Simulation summary

[r²SCAN] Zn₂SiO₄ (I4̄2m), uniaxial [001] strain of -0.5%: elastic strain energy = 0.059 meV per atom, uniaxial stress (tension positive) = -0.227 GPa
[GAM] ordered In₀.₂Ga₀.₆Al₀.₂Sb (R3m), +2% (0001) biaxial strain, out-of-plane dimension fixed: elastic strain energy = 6.863 meV per atom, average in-plane stress (tensile positive) = 1.720 GPa
[PET-OMat-S (machine-learned potential)] monoclinic NiP₂, +3% (010) biaxial strain, out-of-plane dimension fixed: elastic strain energy = 21.17 meV per atom, average in-plane stress (tensile positive) = 7.081 GPa
[MEAM (force field)] L12 MnNi3 (Pm-3m), +2% uniaxial strain along [001], other dimensions held: elastic strain energy = 3.244 meV per atom, uniaxial stress (tension positive) = 4.527 GPa